Computed values

- GaSe (gallium monoselenide), free-standing 2D crystal, +1.6% in-plane biaxial strain: PBE+D4 lowest Γ-point phonon frequency excluding acoustic modes (imaginary reported as negative) 53.96 cm^-1
- 2H-WSe2 [P63/mmc], +2% biaxial strain in the (0001) plane, other dimensions held: PBE+D3(BJ) lowest Γ-point phonon frequency excluding acoustic modes (imaginary reported as negative) 24.01 cm^-1
- GeBi2Te4 [I-4m2]: SevenNet-0 (machine-learned potential) lowest Γ-point phonon frequency excluding acoustic modes (imaginary reported as negative) -60.54 cm^-1
- LiMg [P-6m2]: CHGNet 0.3.0 (machine-learned potential) lowest Γ-point phonon frequency excluding acoustic modes (imaginary reported as negative) 126.5 cm^-1
- Ruddlesden–Popper Sn2Ba3O7: MACE-MPA-0+D3(BJ) (machine-learned potential) lowest Γ-point phonon frequency excluding acoustic modes (imaginary reported as negative) 69.34 cm^-1
- LaZn3C2 [P6/mmm]: WC lowest Γ-point phonon frequency excluding acoustic modes (imaginary reported as negative) -311.1 cm^-1
- cubic perovskite barium metatitanate, -2.4% (001) biaxial strain, out-of-plane dimension fixed: PBEsol lowest Γ-point phonon frequency excluding acoustic modes (imaginary reported as negative) -157.9 cm^-1
- PtAs2O6 [P-31m]: WC lowest Γ-point phonon frequency excluding acoustic modes (imaginary reported as negative) 136.2 cm^-1
- HfPbBa2O6 [Fm-3m]: r2SCAN lowest Γ-point phonon frequency excluding acoustic modes (imaginary reported as negative) -67.11 cm^-1
- NaSbOSe [R3m]: PBEsol lowest Γ-point phonon frequency excluding acoustic modes (imaginary reported as negative) -80.39 cm^-1
- V2Ni [Fm-3m]: MEAM (force field) lowest Γ-point phonon frequency excluding acoustic modes (imaginary reported as negative) 213.1 cm^-1
- LiAu3 [Pm-3m]: PBEsol lowest Γ-point phonon frequency excluding acoustic modes (imaginary reported as negative) 93.12 cm^-1
- Ag2KCl3 [Immm]: PBEsol lowest Γ-point phonon frequency excluding acoustic modes (imaginary reported as negative) -65.53 cm^-1, average high-frequency dielectric constant 4.110, directionally averaged long-wavelength refractive index 2.027
- elemental bismuth-I, (0001) biaxial strain, ε = -1.5%: vdW-DF lowest Γ-point phonon frequency excluding acoustic modes (imaginary reported as negative) 95.70 cm^-1
- Fe4P [Pm-3m]: MACE-MPA-0 (machine-learned potential) lowest Γ-point phonon frequency excluding acoustic modes (imaginary reported as negative) -153.7 cm^-1
- NbBiZn2N4 [Pm]: PBEsol lowest Γ-point phonon frequency excluding acoustic modes (imaginary reported as negative) 72.06 cm^-1
- CuInSe2 (copper indium selenide) [P-4m2]: PBE lowest Γ-point phonon frequency excluding acoustic modes (imaginary reported as negative) 51.73 cm^-1
- NbMoHfN3 [Imm2]: PET-OMat-S (machine-learned potential) lowest Γ-point phonon frequency excluding acoustic modes (imaginary reported as negative) -137.9 cm^-1
- tetragonal palladous oxide: SevenNet-0 (machine-learned potential) lowest Γ-point phonon frequency excluding acoustic modes (imaginary reported as negative) 108.4 cm^-1
- ordered Si0.5Ge0.5 [P3m1], +1.6% (0001) biaxial strain, out-of-plane dimension fixed: GFN1-xTB (tight binding) lowest Γ-point phonon frequency excluding acoustic modes (imaginary reported as negative) 49.26 cm^-1
- RuCuAl2 [P4/mmm], -2% biaxial strain in the (100) plane: PET-OMat-S (machine-learned potential) lowest Γ-point phonon frequency excluding acoustic modes (imaginary reported as negative) 147.1 cm^-1
- ordered In0.5Ga0.5Se0.5Te0.5 [P-3m1], (0001) biaxial strain, ε = +2%: MACE-MPA-0+D3(BJ) (machine-learned potential) lowest Γ-point phonon frequency excluding acoustic modes (imaginary reported as negative) 16.18 cm^-1
- W6Mo [Fmmm]: PET-OMat-S (machine-learned potential) lowest Γ-point phonon frequency excluding acoustic modes (imaginary reported as negative) 56.74 cm^-1
- Zn5C2Te [P-62m]: PBE lowest Γ-point phonon frequency excluding acoustic modes (imaginary reported as negative) 37.35 cm^-1
- perovskite potassium trifluoronickelate, (001) biaxial strain, ε = +1.6%: PBEsol (remark: doubtful) lowest Γ-point phonon frequency excluding acoustic modes (imaginary reported as negative) 132.8 cm^-1
- ZrSrAs2 [R-3m]: PBE lowest Γ-point phonon frequency excluding acoustic modes (imaginary reported as negative) 106.7 cm^-1
- FeRuLa2Si2 [P-4m2]: PET-OMat-S (machine-learned potential) lowest Γ-point phonon frequency excluding acoustic modes (imaginary reported as negative) 87.81 cm^-1
- InY5N6 [P2/m]: PET-MAD-S 1.6 (machine-learned potential) lowest Γ-point phonon frequency excluding acoustic modes (imaginary reported as negative) 87.07 cm^-1
- ordered Ga0.5Al0.5P [P-4m2], (001) biaxial strain, ε = +0.5%: PBE lowest Γ-point phonon frequency excluding acoustic modes (imaginary reported as negative) 94.31 cm^-1
- HgSiN2 [R3m]: PET-OMAD-S (machine-learned potential) lowest Γ-point phonon frequency excluding acoustic modes (imaginary reported as negative) 54.15 cm^-1
- PdTh2 [I4/mcm]: PBEsol lowest Γ-point phonon frequency excluding acoustic modes (imaginary reported as negative) 62.81 cm^-1
- VYO2Se2 [P-4m2]: MACE-MPA-0 (machine-learned potential) (remark: doubtful: it relaxed to a cell whose proportions differ from the given one's by over 8%) lowest Γ-point phonon frequency excluding acoustic modes (imaginary reported as negative) -29.13 cm^-1